DFT results

r²SCAN+rVV10 gives pentakis(dimethylamido)tantalum adsorbed on a full inhibitor layer of acetic acid (bound by AcOH → C2H3O2* + ½ H2; 5.2 per nm²), less one molecule per cell, on bare TaN(100) (cubic, distorted) (1.54 nm² cell) (remark: the ideal slab's distortion is peculiar to this cell) a closest approach of the molecule's H to any surface Ta atom of 2.75 angstrom, a precursor Ta height above the top non-hydrogen atom of the undisturbed layer of 1.9 angstrom and a Bader net charge of the adsorbate of 0.00 e.